First-principles data

formula & space group & theory & result \\
\hline
Mg$_{2}$S$_{3}$Zn & Cc & r2SCAN & ∂E$_{g}$/∂p 76.2 meV/GPa; theoretical dE_g/d ln V -4.99 eV; theoretical slope of the minimum direct gap vs. ln(V/V$_{0}$) -4.99 eV; bulk modulus of elasticity 65.4 GPa \\
O$_{4}$SeV & P2$_{1}$/c & r²SCAN+U & ∂E$_{g}$/∂p -84.4 meV/GPa; theoretical dE_g/d ln V 4.01 eV; theoretical slope of the minimum direct gap vs. ln(V/V$_{0}$) 3.95 eV; d ln M/d ln V 0.16; bulk modulus of elasticity 47.6 GPa \\
F$_{6}$RuSr & P$\bar{1}$ & r2SCAN & ∂E$_{g}$/∂p -12.9 meV/GPa; theoretical dE_g/d ln V 0.66 eV; theoretical slope of the minimum direct gap vs. ln(V/V$_{0}$) 0.34 eV; d ln M/d ln V 0.00; bulk modulus of elasticity 51.0 GPa \\
C$_{6}$H$_{13}$ClN$_{2}$ & Cmc2$_{1}$ & r²SCAN+rVV10 & ∂E$_{g}$/∂p -2.4 meV/GPa; theoretical dE_g/d ln V 0.03 eV; theoretical slope of the minimum direct gap vs. ln(V/V$_{0}$) 0.00 eV; bulk modulus of elasticity 13.2 GPa \\